Relaxed structures from a DFT study of these cases:
- bulk wurtzite Al0.67Sc0.33N; ordered alloy with zigzag chains of the rarer cation, stress-free
- bulk bcc Mo; stress-free
- a shorted capacitor of wurtzite Al0.67Sc0.33N (0001) between Mo(110) electrodes; 8 cation planes thick, ordered alloy with zigzag chains of the rarer cation, bcc Mo strained to fit the film, abrupt single-domain model

They can include metastable forms, forms that only their symmetry keeps from distorting, and reference structures, such as a clean host or a free molecule. Many lattices were held, and may come from another functional. Learned potentials proposed many of the starting structures, and made any amorphous part.

A periodic stack of film and electrode (42 Al, 60 Mo, 72 N and 30 Sc atoms), relaxed in r2SCAN+rVV10 with its third lattice vector free:
204
Lattice="5.6364 0 0 -2.8182 14.7152 0 1.2597 7.001 31.9251" pbc="T T T"
N 2.895 1.787 1.775
N 0.038 3.093 1.797
N 0.083 6.608 1.85
N 2.894 7.949 1.829
N 3.023 11.627 1.774
N 0.178 12.843 1.758
N 2.632 4.852 2.024
N -0.11 9.751 2.001
N 2.663 14.718 2.011
Sc 1.998 9.794 2.286
Sc -0.859 14.652 2.263
Al 1.824 3.185 2.447
Sc 4.711 4.872 2.401
Al -0.947 8.079 2.429
Al -0.872 11.442 2.438
Al 1.925 13.011 2.426
Al 4.653 1.657 2.455
Al 1.851 6.534 2.473
N 4.589 1.755 4.314
N 1.759 3.066 4.311
N 1.791 6.641 4.341
N -1.017 7.985 4.306
N -0.986 11.551 4.3
N 1.826 12.893 4.292
N 2.063 9.778 4.434
N -0.771 14.664 4.416
N 4.825 4.866 4.516
Sc -0.022 9.761 4.822
Sc 2.782 14.686 4.816
Al 2.814 1.624 4.923
Sc 2.734 4.851 4.876
Al 0.008 6.546 4.947
Al 2.842 8.099 4.921
Al 2.864 11.445 4.914
Al 0.041 13.004 4.914
Al -0.008 3.187 4.952
N 2.894 1.728 6.798
N 0.078 3.089 6.818
N 0.084 6.644 6.817
N 2.907 8.003 6.8
N 2.921 11.549 6.789
N 0.101 12.907 6.788
N 2.67 4.862 6.998
N -0.121 9.772 6.966
N 2.69 14.68 6.958
Al 4.681 1.632 7.416
Al 1.861 3.178 7.43
Sc 4.757 4.869 7.378
Al 1.869 6.554 7.423
Al -0.946 8.102 7.419
Sc 1.955 9.779 7.376
Al -0.933 11.451 7.406
Al 1.883 13 7.406
Sc -0.873 14.668 7.381
N 1.791 3.083 9.298
N 1.796 6.651 9.294
N 4.614 8 9.291
N -1.017 11.554 9.281
N 1.8 12.899 9.28
N 1.79 16.452 9.288
N 4.838 4.868 9.524
N 2.028 9.777 9.519
N -0.795 14.674 9.52
Al 5.653 3.169 9.927
Sc 2.735 4.868 9.871
Al 0.021 6.565 9.925
Al 2.842 8.082 9.928
Sc -0.073 9.776 9.868
Al 2.847 11.471 9.923
Al 0.028 12.981 9.925
Sc 2.741 14.676 9.87
Al 0.02 16.368 9.93
N 5.744 3.063 11.795
N 0.109 6.672 11.793
N 2.926 7.972 11.795
N 2.932 11.582 11.792
N 0.115 12.873 11.794
N 0.109 16.478 11.797
N 2.662 4.87 12.013
N -0.152 9.774 12.003
N 2.665 14.678 11.997
Sc 4.785 4.869 12.282
Sc 1.969 9.777 12.282
Sc -0.856 14.675 12.284
Al 1.871 3.176 12.447
Al 1.868 6.562 12.45
Al 4.689 8.085 12.442
Al -0.943 11.462 12.446
Al 1.876 12.994 12.448
Al 1.873 16.362 12.445
N 1.795 6.67 14.335
N 4.616 7.98 14.321
N -1.015 11.566 14.328
N 1.804 12.893 14.332
N 1.806 16.464 14.324
N -1.016 17.786 14.33
N 4.881 4.87 14.367
N 2.065 9.775 14.364
N -0.763 14.68 14.364
Sc 2.808 4.871 14.769
Sc -0.004 9.769 14.779
Sc 2.816 14.681 14.809
Al 0.003 6.518 14.923
Al 2.834 8.133 14.921
Al 2.83 11.419 14.917
Al 0.009 13.038 14.914
Al 0.019 16.318 14.916
Al 2.827 17.937 14.915
N 2.804 4.875 16.85
N 5.637 6.534 16.812
N 2.852 8.127 16.81
N 2.837 11.425 16.798
N 0.009 13.039 16.794
N 0.04 16.32 16.796
N 2.831 17.935 16.794
N 0.011 9.773 16.859
N 2.824 14.679 16.909
Sc 4.714 4.869 17.526
Sc 1.926 9.776 17.536
Sc 1.872 6.52 17.568
Sc 4.709 8.152 17.626
Sc 4.711 11.415 17.568
Sc 1.867 13.031 17.586
Sc -0.897 14.691 17.555
Sc 1.901 16.332 17.622
Sc -0.925 17.931 17.551
Mo 2.045 4.85 20.4
Mo 2.949 14.648 20.393
Mo 1.031 17.133 20.443
Mo 3.869 17.105 20.424
Mo 4.868 4.819 20.495
Mo 2.978 7.333 20.457
Mo 5.802 7.277 20.46
Mo 1.028 9.74 20.461
Mo 3.883 9.788 20.462
Mo 2.037 12.15 20.457
Mo 4.852 12.23 20.471
Mo 0.174 14.663 20.461
Mo 1.094 6.073 22.617
Mo 3.89 6.079 22.635
Mo 2.025 8.529 22.643
Mo 4.858 8.516 22.634
Mo 0.156 10.976 22.642
Mo 2.973 10.965 22.65
Mo 1.103 13.426 22.623
Mo 3.897 13.423 22.608
Mo -0.814 15.871 22.617
Mo 2.029 15.874 22.596
Mo 0.126 18.328 22.597
Mo 2.952 18.34 22.617
Mo 2.976 7.304 24.85
Mo 0.135 14.647 24.824
Mo 2.95 14.646 24.837
Mo 1.066 17.102 24.817
Mo 3.879 17.102 24.83
Mo -0.834 19.565 24.837
Mo 2.002 19.552 24.847
Mo 5.776 7.301 24.87
Mo 1.105 9.742 24.881
Mo 3.919 9.749 24.875
Mo 2.045 12.203 24.877
Mo 4.878 12.206 24.859
Mo -0.838 15.88 27.003
Mo 1.983 15.87 27.026
Mo 0.06 18.34 27.009
Mo 3.851 6.04 27.082
Mo 1.054 6.058 27.059
Mo 2.063 8.515 27.122
Mo 4.862 8.516 27.105
Mo 0.223 10.96 27.126
Mo 3.034 10.998 27.128
Mo 1.143 13.436 27.096
Mo 3.965 13.427 27.064
Mo 2.893 18.316 27.102
Mo 0.739 17.302 29.118
Mo 5.709 7.383 29.186
Mo 5.111 12.168 29.227
Mo 3.077 14.589 29.19
Mo 2.959 7.122 29.307
Mo 1.309 9.65 29.293
Mo 3.956 9.777 29.33
Mo 0.154 14.822 29.325
Mo 1.977 19.542 29.251
Mo 2.031 12.272 29.364
Mo 3.566 16.911 29.403
Mo -1.033 19.53 29.376
N 5.688 8.834 31.006
N 0.361 18.609 30.959
N 3.16 19.918 31.134
N 2.82 9.995 31.155
N 2.969 13.63 31.185
N 0.381 11.908 31.416
N 0.241 14.967 31.382
N 3.255 6.942 31.618
N 3.396 16.809 31.597
Sc 6.832 7.053 31.777
Al 3.978 8.623 31.848
Sc 3.913 11.83 31.792
Sc 1.286 16.735 31.753
Al 1.341 20.037 31.834
Al 1.103 10.236 31.886
Al 1.225 13.521 31.913
Al 4.093 15.067 31.874
Al 4.192 18.472 31.86

A periodic stack of film and electrode (42 Al, 60 Mo, 72 N and 30 Sc atoms), relaxed in r2SCAN+rVV10 with its third lattice vector free:
204
Lattice="5.6364 0 0 -2.8182 14.7152 0 1.3635 -2.1756 31.5814" pbc="T T T"
Sc 3.717 3.237 0.029
Sc -1.817 9.688 0.003
Sc 3.824 0.058 0.09
Sc 0.947 1.676 0.076
Sc 1.078 4.887 0.106
N 0.12 12.982 1.521
N 2.935 11.625 1.567
N 2.872 1.703 1.745
N 0.118 6.635 1.688
N 2.925 7.957 1.657
N 0.104 3.136 1.805
N 5.541 0.033 1.886
N 2.697 4.852 1.912
N -0.204 9.763 1.961
Sc 1.904 9.819 2.23
Al -0.939 11.498 2.304
Al 1.917 13.039 2.323
Al 1.898 6.551 2.438
Al -0.953 8.082 2.422
Sc 1.93 -0.061 2.484
Al 4.694 1.671 2.454
Al 1.877 3.19 2.487
Sc 4.769 4.882 2.463
N -1.034 11.634 4.183
N 1.771 12.926 4.197
N 4.608 1.757 4.315
N 1.807 3.111 4.339
N 1.786 6.663 4.289
N -1.036 7.978 4.278
N 2.028 9.8 4.394
N 2.01 -0.008 4.577
N 4.838 4.878 4.566
Sc -0.073 9.809 4.75
Sc 5.546 -0.033 4.904
Sc 2.748 4.898 4.93
Al 2.82 8.129 4.903
Al 2.827 11.482 4.852
Al 0.018 13.007 4.922
Al 2.838 1.674 4.979
Al 0.022 3.194 4.97
Al 0.014 6.574 4.956
N 2.916 11.587 6.731
N 2.923 1.775 6.836
N 0.105 3.094 6.83
N 0.094 6.681 6.812
N 2.899 8.027 6.776
N 0.108 12.896 6.777
N -0.15 9.798 6.891
N 5.485 -0.021 6.997
N 2.673 4.897 7.019
Sc 1.956 -0.026 7.348
Sc 1.929 9.81 7.33
Sc 4.777 4.89 7.377
Al 1.87 6.59 7.449
Al -0.952 8.135 7.41
Al -0.949 11.461 7.4
Al 1.875 13.004 7.432
Al 4.696 1.664 7.471
Al 1.876 3.207 7.475
N 4.625 1.762 9.331
N 1.804 3.111 9.335
N 1.798 6.679 9.308
N -1.022 8.03 9.284
N -1.026 11.568 9.274
N 1.795 12.909 9.291
N 2.037 -0.018 9.46
N 4.853 4.891 9.486
N 2.018 9.799 9.457
Sc 5.588 -0.026 9.875
Sc 2.764 4.899 9.889
Al 0.017 6.58 9.934
Al 2.835 8.122 9.928
Sc -0.064 9.798 9.891
Al 2.834 11.473 9.928
Al 0.016 13.016 9.926
Al 2.841 1.657 9.954
Al 0.023 3.211 9.962
N 2.915 1.755 11.822
N 0.097 3.112 11.828
N 0.092 6.673 11.799
N 2.908 8.011 11.795
N 2.908 11.583 11.794
N 0.091 12.925 11.793
N 5.508 -0.019 11.985
N 2.683 4.894 12.004
N -0.148 9.796 12.007
Sc 1.952 -0.015 12.413
Sc 4.775 4.894 12.403
Al -0.957 8.099 12.445
Sc 1.96 9.795 12.369
Al -0.954 11.493 12.439
Al 1.867 13.024 12.446
Al 4.699 1.659 12.456
Al 1.88 3.207 12.459
Al 1.863 6.576 12.454
N 4.637 1.753 14.323
N 1.816 3.108 14.325
N 1.772 6.678 14.326
N -1.042 7.983 14.308
N -1.039 11.605 14.3
N 1.779 12.93 14.315
N 2.033 0.001 14.535
N 4.857 4.883 14.516
N 2.043 9.791 14.462
Sc -0.069 9.79 14.799
Sc 5.582 -0.021 14.93
Sc 2.758 4.9 14.893
Al 2.821 11.478 14.934
Al 2.866 1.68 14.977
Al 0.036 3.203 14.965
Al 0.002 6.57 14.995
Al 2.827 8.111 14.952
Al 0.005 13.019 14.973
N 0.128 3.094 16.827
N 2.889 8.01 16.831
N 2.878 11.571 16.795
N 2.982 1.792 16.852
N 0.056 6.685 16.886
N -0.165 9.786 16.85
N 0.071 12.906 16.85
N 2.643 4.902 16.983
N 5.524 -0.029 17.051
Sc 1.987 0.011 17.44
Sc 1.91 9.794 17.393
Al -0.973 11.402 17.432
Al 4.769 1.656 17.54
Al 1.906 3.223 17.493
Sc 4.741 4.859 17.474
Al 1.847 6.565 17.493
Al -0.97 8.184 17.489
Al 1.863 13.023 17.496
Mo 5.687 -0.01 19.909
Mo 2.042 4.883 19.927
Mo 0.135 7.279 20.016
Mo 2.97 7.404 20.004
Mo 3.924 9.854 20.046
Mo 0.973 2.466 20.066
Mo 3.8 2.473 20.084
Mo 1.029 9.808 20.118
Mo 2.042 12.201 20.117
Mo -0.784 12.295 20.072
Mo 2.933 0.002 20.196
Mo 4.824 4.852 20.24
Mo 1.052 -1.223 22.242
Mo 1.093 6.105 22.218
Mo 3.853 6.109 22.247
Mo -0.804 8.54 22.207
Mo 2.017 8.56 22.203
Mo 0.132 11.031 22.241
Mo 2.977 11.014 22.228
Mo 3.914 -1.218 22.259
Mo 1.961 1.211 22.261
Mo 4.822 1.219 22.27
Mo 2.897 3.649 22.267
Mo 0.122 3.657 22.287
Mo 0.127 7.334 24.446
Mo 2.938 7.33 24.435
Mo 1.075 9.787 24.413
Mo 3.887 9.788 24.433
Mo -0.807 12.266 24.448
Mo 2.929 -0.001 24.499
Mo 5.772 0.007 24.5
Mo 1.051 2.432 24.525
Mo 3.872 2.441 24.526
Mo 1.978 4.877 24.514
Mo 4.805 4.883 24.513
Mo 2.011 12.264 24.452
Mo 2.003 8.541 26.631
Mo -0.822 8.555 26.609
Mo 0.136 11.036 26.629
Mo 2.955 11.005 26.602
Mo 1.088 -1.262 26.726
Mo 3.913 -1.262 26.67
Mo 4.808 1.201 26.729
Mo 1.077 6.119 26.705
Mo 3.883 6.122 26.74
Mo 2.013 1.212 26.786
Mo 2.904 3.633 26.772
Mo 5.711 3.659 26.799
Mo 1.019 9.81 28.71
Mo 3.824 9.834 28.727
Mo 3.171 -0.134 28.948
Mo 5.831 -0.08 28.914
Mo 4.73 4.984 28.913
Mo 0.183 7.367 28.892
Mo -0.834 12.225 28.872
Mo 0.833 2.398 29.003
Mo 3.777 2.469 29.038
Mo 1.935 4.951 28.972
Mo 3.069 7.472 29.015
Mo 1.972 12.073 28.987
N 0.466 5.853 30.42
N 3.474 11.247 30.38
N 3.375 -1.938 30.475
N 3.402 4.2 30.455
N 3.187 1.119 30.642
N 0.459 9.014 30.564
N 6.091 -0.506 30.905
N 0.567 2.639 31.076
N 3.182 7.574 31.168
Sc 2.448 9.444 31.29
Sc -0.304 10.829 31.298
Sc 2.365 5.806 31.545
Sc 5.216 4.315 31.563
